First-principles data

Q: What does DFT-LDA give for HfO2:Ba (Pca2₁, 6.25% cation-site substitution, 3.12% of O sites vacant for charge balance) (Hf30Ba2O62 SQS (one configuration), (001) film, in-plane strain +2% biaxial, single domain, long axis labelled 1, polarization axis labelled 3 with its sense taken from the fluorite parent) (remark: not checked against measurements)?
A: The effective piezoelectric coefficient d33,f of a clamped film along the film normal is -6.70 pm/V.